Calculated properties

compound; space group; case; method; remark; result
MgIr8; -; film with its surfaces parallel to the (110) planes, ~12 Å slab cut parallel to {100} of the cubic parent structure, with Ru occupying the outermost Ir sites; r2SCAN; -; DOS within ~0.2 eV of E_F 1.243 states/eV per atom
Ti2TaNb8; C2/m; (110) surface, 8.6 Å film; HSE06; -; DOS within ~0.2 eV of E_F 0.953 states/eV per atom
CuAl4; #139; (110) slab, 4.0 Å thick; PBEsol; doubtful; DOS within ~0.2 eV of E_F 0.545 states/eV per atom
Ta6Mo5Co; #71; (001) slab, 6.7 Å thick; HSE06; -; "DOS within ~0.2 eV of E_F 0.694 states/eV per atom; spin polarization near E_F -7.00 %; maximum atom-resolved spin moment 1.902 Bohr magnetons"